Crystal; Space group; System; Functional; Hole conductivity effective mass (directional harmonic mean) [m₀]; Elastic strain energy [meV/atom]; σ_shear [GPa]
BaHI; P4/nmm, tetragonal; applied [100]–[001] shear of +3.38%; PBE; 0.676; 1.790; 0.561